Zr-Au-Ga compound ZrAu2Ga in Fm-3m, #225, (110)-oriented surface, 4.6 Å thick layer / SevenNet-0 (machine-learned potential) / E_surf: 0.8 J/m²
L12 Pd3Ag, (111)-oriented surface, 11.3 Å thick layer / rVV10 / electron work function: 5.4 eV
Mo1 S3 Ta1 Te1 in Imm2, #44, neutral Ta on the Mo site (TaMo), supercell size: 24 atoms / HSE06 (remark: doubtful: the cells may differ in a second way, such as a distortion that only some of them made, so their differences needn't come from the stated change) / density of electronic states g(E) within roughly 0.4 eV on either side of the Fermi level: 0.264 states/eV per atom
BiSb5Se6Te3 in P1, neutral Sb-on-Te antisite (next to 2 Bi and 4 Sb), 30-atom cell, from the pure elements / r2SCAN+D3(BJ) / formation enthalpy: 1.0 eV
copper thallium aluminum sulfide Cu2TlAlS4 in I-4, #82 / PBEsol+D3(BJ) (remark: doubtful: it includes the strain energy of another functional's geometry) / ΔEf: -0.6 eV atom⁻¹
D022 NbAl3 in I4/mmm, #139, Fe-for-Al substitution (FeAl) (site 2 of 2), 1 in every 27 substituted / PBEsol+DMFT / largest long-lived d-shell local moment in the paramagnetic state: 2.324 μ_B / maximum instantaneous local moment of a d shell: 2.580 μ_B
Ti-Au compound Ti3Au5 in P4/mmm, #123, (110)-oriented surface, 7.2 Å thick layer / PBEsol / electron work function: 4.6 eV
Al3 Cu1 Ge2 In1 Mg2 in Amm2, #38 / r2SCAN / crystal density: 4.679 g/cm³ / mean nearest-neighbour (NN) spacing: 2.620 Å / a: 4.045 Å / unit-cell edge length b: 11.94 Å / lattice parameter c: 6.662 Å / average bond length from Mg to its 11 closest atoms: 2.997 Å